Simulation summary

r²SCAN run on amorphous phase of In-Ga-Zn-O with 1:1:4 cation stoichiometry, Ga atom (bonded to 4 O; 3.69 Å from the defect) at an O vacancy holding one H (charge +1; as H on metal; the missing O was bonded to 1 In, 1 Ga and 2 Zn; nearest metals Ga at 1.9 Å, Zn at 2.0 Å, In at 2.5 Å, Zn at 2.6 Å and Zn at 3.3 Å) (remark: not checked against measurements; a learned potential made the glass; without the cell's charged background, about 0.2 eV higher per unit of positive charge; with the core hole its sign may differ) finished: ΔEB(Ga 1s, initial state) with respect to the pristine-film Ga average = 0.52 eV, initial-state Ga 1s core-level binding energy shift relative to the same atom in the defect-free structure = 0.06 eV